Calculated properties

Q: What does ωB97X-D3(BJ) give for gaseous GaHF2⁻ (doublet, anion of: difluorohydridogallium)?
A: The Ga partial atomic charge (Hirshfeld) is 0.06 e, the H partial atomic charge (Hirshfeld) is -0.20 e, the q$_{Hirshfeld}$ per F atom is -0.43 e, the Hirshfeld ρ$_{s}$(Ga) is 0.77, the Hirshfeld ρ$_{s}$(H) is 0.12 and the Hirshfeld spin on each F is 0.05.

Q: What does r2SCAN + a Boltzmann size-effect model give for D022 Al$_{3}$Ta (space group I4/mmm, tetragonal) (single-crystalline D0_22 phase, (110) top surface, I ∥ [1$\bar{1}$1], specularity parameter p = 0 at all surfaces) (remark: not checked against measurements; its bulk resistivity comes from a calculation that missed its lab check)?
A: The square-wire resistivity at 295 K and 5 nm linewidth is 136 micro-ohm cm, the square-wire resistivity at 295 K and 10 nm linewidth is 84.3 micro-ohm cm and the square-wire resistivity at 295 K and 20 nm linewidth is 56.2 micro-ohm cm.

Q: What does optB88-vdW//rev-vdW-DF2 give for the decomposition step of surface-bound cyclic CCH(O)CHCHCHCH$_{2}$ to cyclic CCH(O)CHCHCHCH plus adsorbed H on Rh(211) (remark: the same calculation in rev-vdW-DF2 missed its lab check)?
A: The forward activation barrier from the adsorbed reactant is 0.83 eV.

Task: estimate the r2SCAN on r2SCAN+rVV10 geometries result for a Cl atom (bonded to Si; one of 2 alike) of gaseous dichlorosilane (SiH2Cl2) (free molecule).
Answer: Bader charge on Cl in the ground state -0.75 e and final-state Bader charge of Cl, including the core-hole charge 0.05 e

Task: estimate the RPBE-D3//r2SCAN+rVV10 result for Mo(NMe2)4 adsorbed on Si0.5Ge0.5(100)-(2×1), with one H on each dimer atom (coverage 0.82 per nm², intact) (remark: not checked against measurements; the gap nearly closes, so it's sensitive to the cell and method; one random arrangement of the alloy).
Answer: E$_{slab}$+ads − E$_{slab}$ − E$_{ads}$,free -0.70 eV

Q: What does HSE06 on r2SCAN+rVV10 geometries give for polar orthorhombic (Pca21) HfO2 (clamped to the polar phase's (101) plane at -1% biaxial strain, in its own lowest orientation) (remark: not checked against measurements)?
A: The E$_{HOMO}$ − E$_{HOMO}$(polar Pca2_1 film), anion-aligned is 0.00 eV and the conduction-band offset relative to the polar Pca21 film (anion-aligned) is 0.00 eV.

Task: estimate the r2SCAN result for the Σ73 (11 5 0)[001] symmetric tilt grain boundary in bcc Mo (remark: this method missed its lab check).
Answer: grain boundary formation energy 2.308 J/m^2 and interface excess volume per area 0.28 angstrom

Task: estimate the HSE06 on r2SCAN+rVV10 geometries result for t-phase ZrO$_{2}$ (space group P42/nmc) with 12.5 cation% Ti (in-plane cell vectors of the polar phase's (001) plane scaled by +2% biaxial strain, own orientation of lowest energy, one special quasi-random Zr$_{28}$Ti$_{4}$O$_{64}$ cell) (remark: not checked against measurements; the tetragonal cell is distorted, and is tetragonal only on average).
Answer: computed electronic band gap (counting any defect levels) 5.06 eV

Q: What does r2SCAN+rVV10 give for a 180° wall with an (010) wall plane in the polar o-phase (Pca2_1) of ZrO$_{2}$ (Pbca-like wall (tetragonal pattern reversed, polar layers in register), +1% biaxial strain across the polar axis) (remark: not checked against measurements)?
A: The domain wall formation energy per unit area is -1 mJ/m², the barrier per unit wall area for the whole wall to advance one step, oxygen through the cation plane is 197.7 mJ/m², the field that removes the barrier for the whole wall to move at 0 K (with oxygen crossing the cation plane) is 12 MV/cm, the wall polarization change ΔP, with oxygen crossing the cation layer is 135.7 μC/cm² and the expansion normal to the domain wall is -4 pm.

Q: What does r2SCAN give for a single palladium adatom on the palladium/silicon-terminated (11$\bar{2}$1) face of Fe$_{2}$P-structured Pd$_{2}$Si (lowest-energy displacement pattern found for the top atoms in the termination's own unit cell) (remark: not checked against measurements; the vibrations may not be converged with the k-points; the crystal distorts easily, so it may depend on the cell; may be far off, as the crystal is nearly unstable; the path runs obliquely to this direction)?
A: The attempt frequency ν$_{0}$ (Vineyard) across [11$\bar{2}$] is 18 THz.

Task: estimate the r2SCAN-D4/SMD//B3LYP-D4 with no outer waters result for the reaction of the [Al(C$_{6}$H$_{4}$O$_{2}$)(H$_{2}$O)$_{4}$]⁺ cation with the C$_{6}$H$_{4}$O$_{2}$²⁻ dianion in water to produce [Al(C$_{6}$H$_{4}$O$_{2}$)$_{2}$(H$_{2}$O)$_{2}$]⁻ plus 2 H$_{2}$O (ligand, in any protonation state: catecholate) (remark: the same calculation in ωB97M-V/SMD missed its lab check; the method's mean absolute error on like measurements is 8.8 log units).
Answer: log₁₀ K$_{bind}$ (25 °C) 32.0

Task: estimate the harmonic transition-state theory on rev-vdW-DF2 result for SiFCH₃* dissociation to SiCH₃* + F* over the Ru/Si-terminated CsCl-type RuSi(110) slab (remark: this method missed its lab check on barriers; no saddle, and the path may rise further).
Answer: 200 °C forward rate constant, log10(k/s⁻¹) 5.8, 300 °C forward rate constant, log10(k/s⁻¹) 7.1, 400 °C forward rate constant, log10(k/s⁻¹) 7.9 and log₁₀(k_−1/s⁻¹), reverse step, per site with θ = 1 for each reacting adsorbate, T = 300 °C 12.5

Task: estimate the harmonic transition-state theory on rev-vdW-DF2 result for AlH(CH$_{3}$)Cl* → AlH(CH$_{3}$)* + Cl* on Al/Rh-terminated RhAl(110) (remark: this method missed its lab check on barriers).
Answer: 200 °C forward rate constant, log10(k/s⁻¹) 11.7, 300 °C forward rate constant, log10(k/s⁻¹) 11.9, 400 °C forward rate constant, log10(k/s⁻¹) 12.1 and log10 of the reactive sticking coefficient at 300 °C 0.0

Q: What does RPBE ΔSCF on r2SCAN+rVV10 geometries give for a surface Ru atom (bonded to H and 9 Ru, and to Al of the adsorbate; 0.1 Å above the adsorbate-free surface's top heavy atom) beside intact adsorbed AlHMe2 on clean (0001) surface of ruthenium (coverage 0.99 × 10¹⁴ cm⁻²) (remark: its lab check passed, but had no case like this; at best metastable, as a reacted form is lower)?
A: The Ru 3d5/2 core-level binding energy (CLBE, Fermi-level reference, aligned to one measured peak) is 279.75 eV and the ΔE$_{B}$(Ru 3d5/2) relative to the substrate line is -0.25 eV.

Task: estimate the r2SCAN+rVV10 result for the reaction N-H* + SiH3(NSi2H6) → N-SiH3* + disilazane (first ligand exchange) on β-Si$_{3}$N$_{4}$(0001) substrate with reactive-site densities of 6.0 NH$_{2}$/nm² and 6.0 NH/nm² (1.50 nm² simulation cell).
Answer: Bader charge on the reacting H atom in the transition state 0.49 e and Bader charge on the reacting Si atom in the transition state 2.88 e

Task: estimate the r2SCAN+rVV10 result for the reaction Mo(CO)6 → Mo(CO)5* + CO at a full inhibitor layer of acetic acid (bound by AcOH + OH* → C2H3O2* + H2O; 3.4 per nm²) on a-SiO$_{2}$ with an OH site density of 4.1 sites/nm² (1.45 nm² periodic slab model) (remark: one patch of a glass that a learned potential made; the slab has a lower form).
Answer: reacting Mo···O separation at the transition state 2.95 angstrom and reacting Mo···C separation at the transition state 3.12 angstrom